Cu₃VSe₃S (R3m, No. 160) was studied in PET-OMat-S (machine-learned potential), where its bulk modulus B equals 37 GPa.
InAlAsBi (R3m) was studied in DFT-PBE, where its bulk modulus B equals 43 GPa.